Calculated properties

We ran r2SCAN+rVV10 on the reaction Hf* + 4 F* + CH4(g) → Hf vacancy + HfF3(CH3)(g) + HF(g) at a top Hf atom (originally bonded to already come out onto the surface, 6.3 Å from its site, and has 6 F) on fluorinated monoclinic HfO2(-111) surface at a F coverage of 18.3 nm⁻² (rebuilt surface, 1.31 nm² simulation cell) (remark: this method missed its lab check on which materials etch; the surface has many rebuilt forms, and lower ones may exist; the surface is metastable, as it has a lower form) and found that its energy change of the overall reaction per etched atom is 5.13 eV.